First-principles data

Calculations on the product complex of the gas-phase ligand exchange Co(Me-amd)2 + AlCl3 → Co(Me-amd)Cl + Al(Me-amd)Cl2 (quartet; Me-amd: N,N'-dimethylacetamidinate) with PBE0-D3(BJ)//ωB97X-D3(BJ) (remark: not checked against measurements) yield an enthalpy at 298 K relative to the separated reactants of -280.1 kJ/mol.
Calculations on the entrance-channel complex of the gas-phase Zr(OH)2F2 + H2O → Zr(OH)3F + HF protolysis (spin-zero state) with PBE0-D3(BJ)//ωB97X-D3(BJ) (remark: not checked against measurements) yield an enthalpy at 298 K relative to the separated reactants of -53.4 kJ/mol.
Calculations on an intermediate of the gas-phase oxidative addition Ir(acac) + CH4 → IrH(acac)(CH3) (singlet, with both the old and the new bonds; acac: acetylacetonate) with PW6B95-D3(BJ)//ωB97X-D3(BJ) (remark: not checked against measurements) yield an enthalpy at 298 K relative to the separated reactants of -71.6 kJ/mol.
Calculations on the precursor complex in the gas-phase ligand metathesis of TaH3Br2 with AlH3 giving TaH4Br and AlH2Br (spin-zero state) with PW6B95-D3(BJ)//ωB97X-D3(BJ) (remark: not checked against measurements) yield an enthalpy at 298 K relative to the separated reactants of -166.0 kJ/mol.